crystal & system & functional & remark & result \\
\hline
Ge-H bond breaking in GeH$_{3}$-H (etchant: HF, solvent: water) & direct mechanism with no adduct intermediate, 3 additional explicit waters, etchant concentration 1 mol/L & ωB97M-V/C-PCM//B3LYP-D4 & this method missed its lab check; ωB97M-V's barriers for Ge and SiGe are far above those from measured etch rates & Gibbs free energy barrier at 25 °C (largest rise from the reactants or any preceding minimum) 149.4 kJ/mol; log10 of the pseudo-first-order Eyring rate constant per bond in s⁻¹ at 25 °C and 1 mol/L etchant -13.4 \\
B + Sb system (two neutral atoms in free space) & lowest electronic state found, relative to the separated-atom limit & scalar-relativistic LDA & not checked against measurements & interatomic potential at 1.5 Å 1.325 eV; interatomic potential at 1.6 Å -0.876 eV; interatomic potential at 1.8 Å -2.856 eV; interatomic potential at 2 Å -3.485 eV \\
gas-phase dissociation GeH2Et2⁺ → GeH2Et⁺ + C2H5 & - & ωB97M-V//ωB97X-D3(BJ) & not checked against measurements & E$_{diss}$ at 0 K 1.34 eV \\
a layer of atomic N on the Al-terminated RuAl(100) surface & 9.8 N atoms/nm² & BEEF-vdW on rescaled rev-vdW-DF2 geometries & the same calculation in rev-vdW-DF2 missed its lab check on pure metals & mean adsorption energy per N atom (N taken from gaseous NH3 minus 3/2 H2, negative if exothermic) 0.23 eV \\